First-principles data

compound; symmetry; case; functional; remark; result
Sr2CaAs2; Ibam; calculated at 600 K; r²SCAN+rVV10; -; "100 × F_cubic/F_harmonic at classical thermal displacements 26; 4ph percentage of the scattering rate of heat-carrying modes 23; coherence contribution to lattice thermal conductivity in percent 27"
antifluorite Mg2Pb; -; free holes; r²SCAN + SOC; The undoped crystal's own electrons and holes change the coefficient by 10 μV/K or more up to 10²⁰ per cm³ at 300 K, up to 10²⁰ at 600 K and up to 10²⁰ at 900 K, and the second set's often at heavier doping and lower temperature too. Those values, of which some even have their sign reversed, hang on the overlap, and on giving electrons and holes the same relaxation time. r2SCAN can close a real gap. HSE06 gives these bands no gap; "S (600 K, doping 1e+18 cm⁻³) -75 uV/K; S (600 K, doping 1e+19 cm⁻³) -71 uV/K; S (600 K, doping 1e+20 cm⁻³) -22 uV/K; S (600 K, doping 1e+21 cm⁻³) 41 uV/K"